Simulation summary

| Crystal | Space group | Case | Theory | Remark | Energy of substitution [eV] |
|---|---|---|---|---|---|
| CaScS$_2$ | R$\bar{3}$m | substitutional Cd impurity at the Ca site, 1 of 7 replaced | PBEsol | - | 3.65 |
| Cu2HgSnS4 | I-42m | Ag substituting for Hg, 1 in 4 | PET-OMAD-S (machine-learned potential) | - | 0.11 |
| Ti2CoCu3Al2 | Pm | Hg substituting for Al (5-fold site), 1 in 8 | r2SCAN-L | doubtful: it includes the strain energy of another functional's geometry | 1.59 |
| pyrochlore calcium pyrotantalate | - | substitutional Ge impurity at the O site (next to 4 Ca), 1 of 28 replaced | MS-PBEl | doubtful: it includes the strain energy of another functional's geometry | 9.87 |
| HfSnS$_2$Se$_2$ | C2 | substitutional Cl impurity at the S site (3-fold site), 1 of 8 replaced | PBEsol | - | -0.95 |
| CaAg$_6$Ga$_4$ | P$\bar{6}$m2 | substitutional Au impurity at the Ag site (10-fold site), 1 of 18 replaced | PET-OMAD-S (machine-learned potential) | - | -0.51 |
| Ta$_2$CrS$_5$Se | Cm | substitutional P impurity at the Se site, 1 of 4 replaced | r2SCAN | doubtful: it includes the strain energy of another functional's geometry | 1.47 |
| HfNb$_2$B$_4$ | Immm | substitutional Ga impurity at the B site (9-fold site), 1 of 20 replaced | mBEEF | - | 2.27 |
| NiAg$_7$ | Fm$\bar{3}$m | substitutional Mg impurity at the Ag site (next to 12 Ag), 1 of 28 replaced | r2SCAN | - | -0.55 |
| V$_3$MnIr$_4$ | Cmmm | substitutional Ru impurity at the Ir site (site 2 of 2), 1 of 16 replaced | r2SCAN | doubtful | 0.63 |
| MoReS$_2$Te$_2$ | P3m1 | substitutional Bi impurity at the Re site (site 1 of 2), 1 of 6 replaced | LDA | doubtful: it includes the strain energy of another functional's geometry | 1.58 |
| ZrNb3CN3 | P3m1 | P substituting for N (site 1 of 3), 1 in 12 | HSE06 | - | 2.90 |
| Hf$_3$ZrSe$_3$Te$_5$ | P3m1 | substitutional Bi impurity at the Te site (site 1 of 5), 1 of 20 replaced | MS0 | doubtful: it includes the strain energy of another functional's geometry | 1.57 |
| Hf$_3$Ge$_2$ | P4/mbm | substitutional Ta impurity at the Hf site (6-fold site), 1 of 18 replaced | PET-OMat-S (machine-learned potential) | - | 0.62 |
| Y3O4Cl | Cmcm | N substituting for O (site 1 of 3), 1 in 16 | PBEsol | - | 5.79 |
| stannite-type copper zinc germanium sulfide | - | substitutional In impurity at the Zn site, 1 of 5 replaced | PBEsol | - | 1.28 |